DFT results

## Li2TaNbO6 in C2/m, monoclinic
GGA-PBE results
density ρ: 5.076 g/cc
avg. NN distance rNN: 1.982 Å
cell length a: 5.099 Å
cell length b: 9.727 Å
c: 10.29 Å
β (conventional cell): 100.4 °

## CaAl2 in I4/mmm, tetragonal
GGA-PBEsol results
density ρ: 2.404 g/cc
avg. NN distance rNN: 2.917 Å
cell length a: 3.330 Å
c: 11.71 Å
Al-site bond length averaged over the 13 nearest neighbours: 3.148 Å
experiment: CaAl2 (Fd-3m): density 2.405 g/cm³ (X-ray density)